{"formula": "tetradymite Bi2Te2S", "xc": "r2SCAN+rVV10 with the gap of HSE06, with independent particles", "imaginary refractive index k of the film at 193 nm": 1.32, "film n at 193 nm": 0.73}